r²SCAN predicts that monoclinic CoSn (C2/m) has a bulk modulus of 132 GPa.
AM05 predicts that tetragonal KAlTe2 (P42/m) has a hole mass (harmonic mean over directions) of 0.914 m_e.
HSE06 gives tetragonal Ta3Mo4 (I4/mmm) a volume of 16 Å³ per atom.
HSE06+D3 gives rhombohedral BiInTe3 (R3m) a mean electron effective mass of 0.19 electron masses.
BEEF-vdW gives orthorhombic Ca8Hg6AlCd (Cmmm) (remark: doubtful: it includes the strain energy of another functional's geometry) a formation energy of -0.4 eV per atom.
MACE-MPA-0 (machine-learned potential) gives Ba3WN3 (Cmcm) a formation energy of -0.7 eV per atom.
r²SCAN predicts that triclinic NaCuI6 (P-1) has a mean electron effective mass of 1.36 electron masses.
HSE06 gives CoPdAs (P4/nmm) (on the lattice of CoCuAs) a density of states within about 0.2 eV of the Fermi level of 0.196 states/eV per atom.
r²SCAN-L predicts that WTiSn2S8 (C2/m) (remark: doubtful: it includes the strain energy of another functional's geometry) has a formation energy of -0.7 eV per atom.
vdW-DF-cx gives orthorhombic Tl4F3Br (Pmmm) a formation energy of -1.5 eV per atom.
PET-OMat-S (machine-learned potential) predicts that orthorhombic NbReTe4 (Pmmn) (remark: doubtful: it includes the strain energy of another functional's geometry) has a formation energy of -0.2 eV per atom.
r²SCAN gives rhombohedral MgTi4Ag2Zn (R-3m) a density of states within about 0.2 eV of the Fermi level of 0.748 states/eV per atom, a spin polarisation near the Fermi level of -23.91 %, a shear modulus (Hill average) of 26.51 GPa, a Young's modulus (Hill average) of 73.27 GPa, an elastic constant C11 of 190.3 GPa and an elastic constant C12 of 83.35 GPa.
PET-OMat-S (machine-learned potential) gives Cs2TlCl5 (I4mm) (-1.5% uniaxial strain along [110]) an energy relative to the unstrained cell of 0.150 meV/atom and a uniaxial stress, positive in tension of -0.067 GPa.
GFN1-xTB (tight binding) gives rhombohedral GaAl3BP5 (R3m) (remark: without LO-TO splitting) a highest zone-center phonon frequency of 643 cm⁻¹.
MACE-MPA-0 (machine-learned potential) predicts that orthorhombic Mg2PtO4 (Cmmm) has a formation energy of -2.0 eV per atom.
r²SCAN gives Mn5Ga6 (Immm) (remark: doubtful) a volume of 15 Å³ per atom.
HSE06 predicts that hexagonal SiAs2O7 (P63/m) has a computed smallest direct gap of 5.341 eV.
PBEsol+SOC gives Mg3TaAu4 (P4/mmm) a density of states within about 0.2 eV of the Fermi level of 0.398 states/eV per atom.
r²SCAN gives Ni7Si (Fm-3m) a net magnetic moment of 0.4 μB per atom.
AM05 gives TaMn2Ga (Fm-3m) a net magnetic moment of 0.5 μB per atom.
PBEsol predicts that tetragonal MnWB (P4/mbm) (remark: doubtful) has a largest spin moment on one atom of 0.884 μB.
TASK gives orthorhombic Bi2PbO5 (Cmc21) a mean electron effective mass of 0.66 electron masses.
SCAN predicts that tetragonal Al7PSb6 (I-4m2) (remark: doubtful: it includes the strain energy of another functional's geometry) has a formation energy of -0.3 eV per atom.
LDA predicts that trigonal CaLaCu2Pb2 (P-3m1) has a density of states within about 0.2 eV of the Fermi level of 0.511 states/eV per atom.